First-principles data

Crystal & Space group & System & Functional & Remark & Result \\
\hline
amorphous SiO$_2$ with a surface Si-CH$_3$ density of 4.1 nm⁻² & - & C atom (in a molecule with no bond to the surface; bonded to 3 H and O; one of 3 alike) of intact adsorbed SiPh(OMe)3, at a coverage of 0.69/nm² & r2SCAN ΔSCF on r2SCAN+rVV10 geometries & not checked against measurements; one small patch, and a learned potential made the glass & core-level C 1s binding-energy shift (relative to C bonded to 3 H and O in gaseous SiPh(OMe)3) -0.62 eV; initial-state part of the C 1s shift (relative to C bonded to 3 H and O in gaseous SiPh(OMe)3) -0.02 eV; final-state (screening) part of the C 1s shift (relative to C bonded to 3 H and O in gaseous SiPh(OMe)3) -0.60 eV \\
interstitial H in amorphous Ga-Zn oxide (Ga:Zn = 1:2) & - & 156-atom sample no. 3, Fermi level at the conduction band minimum, against ½H2 & HSE06 (relaxed in HSE06) & a learned potential made the glass; not checked against measurements; includes a lasting rearrangement of the glass & formation energy at the most stable site (charge -1, as a hydroxyl beside two trapped electrons) 0.22 eV \\
alpha-Al2O3 & R-3c & N on O's site next to a vacancy of O, charge +1 & r2SCAN & such values missed their lab check & initial-state O 1s binding-energy shift from the perfect crystal (one atom 2.2 Å from the defect's centre) 0.17 eV; initial-state O 1s binding-energy shift from the perfect crystal (one atom 2.4 Å from the defect's centre, the lower in value of 2 sorts there) 0.21 eV; initial-state O 1s binding-energy shift from the perfect crystal (one atom 2.4 Å from the defect's centre, the higher in value of 2 sorts there) 0.59 eV; initial-state O 1s binding-energy shift from the perfect crystal (one atom 2.9 Å from the defect's centre, the lower in value of 2 sorts there) 0.58 eV; initial-state O 1s binding-energy shift from the perfect crystal (one atom 2.9 Å from the defect's centre, the higher in value of 2 sorts there) 0.82 eV; initial-state O 1s binding-energy shift from the perfect crystal (one atom 3.1 Å from the defect's centre) 0.33 eV \\
ring-opening reaction of cyclo[C(C)CCHC(CC)CHCH]* to adsorbed CCHC(CC)CHCHCC over Ru(0001) & - & - & harmonic transition-state theory on optB88-vdW//rev-vdW-DF2 & the same calculation in rev-vdW-DF2 missed its lab check on barriers & log10 of the forward rate constant in s⁻¹ (200 °C) 3.6; log10 of the forward rate constant in s⁻¹ (300 °C) 5.4; log10 of the forward rate constant in s⁻¹ (400 °C) 6.7; log10 of the backward rate constant in s⁻¹ (300 °C) 4.0 \\
ZnO (P63mc) with F on 6.25% of the O sites (2.6×10²¹ cm⁻³) & - & periodic array of neutral dopants, at the undoped r2SCAN lattice, no spin-orbit coupling & r2SCAN & not checked against measurements & band velocity relative to the undoped band's (corrected for the array's band folding, at the Fermi surface) 0.98; spectral weight kept by the unfolded band (at the Fermi surface) 96 %; share of the band on F (at the Fermi surface) 2.6 %; share of the band on the replaced atom before doping (at the Fermi surface) 3.7 % \\
gas-phase reaction InMe3 + H2O → InMe2(OH) + CH4 & - & - & PBE0-D3(BJ) & not checked against measurements; the barrier from the reactants' complex may be much higher & activation enthalpy at 298 K (one step, from separated reactants) 32.6 kJ/mol; activation entropy at 298 K and 1 bar (one step, from separated reactants) -142 J/(mol K) \\
amorphous ternary oxide containing gallium and zinc in a mole ratio of 2 to 1 & - & O atom (bonded to 2 Ga and 1 Zn; 3.98 Å from the defect) at interstitial H (charge +1; as a hydroxyl; nearest metals Zn at 2.3 Å, Ga at 2.4 Å, Zn at 2.6 Å, Zn at 2.8 Å and Ga at 3.1 Å) & r2SCAN & not checked against measurements; a learned potential made the glass; without the cell's charged background, about 0.2 eV higher per unit of positive charge; with the core hole its sign may differ & initial-state O 1s binding-energy shift (relative to its element's mean in the defect-free film) 0.09 eV; initial-state O 1s binding-energy shift (relative to the same atom without the defect) 0.08 eV \\
reaction RhCp(CO)2(g) + 5/2 N2H4(g) → Rh(s) + 5 HCN(g) + 2 CO(g) + 5 H2(g) & - & - & optB88-vdW//rev-vdW-DF2 & this method missed its lab check, putting depositions too far uphill & electronic reaction energy 6.07 eV; reaction free energy with each gas at 1 bar (200 °C) -1.15 eV; reaction free energy with each gas at 1 bar (300 °C) -2.34 eV; reaction free energy with each gas at 1 bar (400 °C) -3.55 eV \\
(2×1) Si(001) with H termination everywhere else & - & band of the rock of SiH3 bonded to Ge (4 modes per cell) at the reacting site after the step Si2H6(g) → SiH3* + SiH3* (at the two atoms of one dimer (bare Ge and bare Ge)), 2.4 nm² surface cell & rev-vdW-DF2 & the product may have lower forms & harmonic wavenumber (intensity-weighted mean) 487 cm-1 \\
V_O in an Mo(110)/m-HfO$_2$(010)/Mo(110) stack with 5.6 extra O atoms per nm² & - & monoclinic HfO$_2$ region, 9.9 Å away from the last atomic plane of the electrode at interface 2, bonded to 3×Hf, 9.4×10¹³ cm⁻² & HSE06 & one site in one model; another charge is nearly as low & charge state at the electrode's Fermi level 0.00 e; number of Bader electrons that the electrode gains from the defect 0.00; shortest distance across the vacancy, Hf-Hf 3.27 Å \\
Co_6 on clean NiAl(110) & - & lowest-energy 3D or upright configuration & r2SCAN+rVV10 & - & shortest Co-Co distance within the cluster 2.26 Å; shortest distance to a surface Ni atom 2.33 Å; net Bader charge on the cluster -1.21 e; net Hirshfeld spin moment on the cluster 12.1 μB; adhesion energy against the free cluster frozen in this shape (positive if bound) 11.19 eV \\
amorphous multicomponent oxide with In, Ga and Zn cations in a mole ratio of 1:1:2 & - & Zn atom (neighbours O at 1.83, 1.93 and 2.02 Å; nearest metal Zn at 2.65 Å; 6.43 Å from the defect) at an O vacancy holding one H (charge 0; as H on metal; the missing O was bonded to 1 In, 1 Ga and 2 Zn; nearest metals Zn at 1.9 Å, Ga at 2.0 Å, In at 2.1 Å, Zn at 2.3 Å and Zn at 3.4 Å) & LAK on r2SCAN geometries & a learned potential made the glass; it may ionize in a larger cell; this form is never the stable one in HSE06 & net s spin on the atom (in its PAW sphere) 0.003 electrons; net p spin on the atom (in its PAW sphere) 0.007 electrons; net d spin on the atom (in its PAW sphere) 0.011 electrons \\